Calculated properties

Compound	Symmetry	Case	Theory	Remark	Frequency at which the cumulative κ_L reaches 50% of its total [THz]	Λ_ph at 50% cumulative κ_ph [nm]
zinc-blende ZnSe	F-43m	Sb on Zn's site, charge +1, no free-carrier scattering, 1e20 defects/cm³, 300 K, relaxation-time approximation	HSE06 (partly with r2SCAN force constants) + T-matrix and Boltzmann transport	the same calculation in r2SCAN missed its lab check on dopants that give free carriers; the defect's scattering is probably a little low; from a small supercell, whose images affect the defect strongly	1.9	53